Cu<sub>2</sub>AtI in I-42d, no. 122 by r2SCAN → calculated density 6.70 g/cc
SnCoO<sub>4</sub> in Pbcn, no. 60 by r²SCAN+U+rVV10 → calculated density 6.29 g/cc, energy relative to the most stable decomposition products 102 meV atom⁻¹
WSn<sub>2</sub>O<sub>4</sub> in R-3, no. 148, spin-restricted by r²SCAN+rVV10 → calculated density 7.60 g/cc, cohesive energy (E<sub>coh</sub>) 5.40 eV/atom
Nb<sub>2</sub>SiO<sub>7</sub> in P2<sub>1</sub>, no. 4, spin-restricted by r²SCAN+rVV10 → calculated density 4.09 g/cc, cohesive energy (E<sub>coh</sub>) 6.77 eV/atom